Simulation summary

We ran r²SCAN+U on monoclinic NaSrCrO₄ in P2₁/m and found that its magnetization is 0.11 T.
We ran r²SCAN+U on tetragonal Li₂MnOF₃ in P4₁ and found that its magnetization is 0.65 T.
We ran r²SCAN+rVV10 on monoclinic CsFePuS₃ in P2₁/m and found that its magnetization is 0.068 T and its spin polarization at the Fermi level is 100 %.
We ran r2SCAN on tetragonal FePd₆Au in P4/mmm and found that its magnetization is 0.52 T and its spin polarization at the Fermi level is -58 %.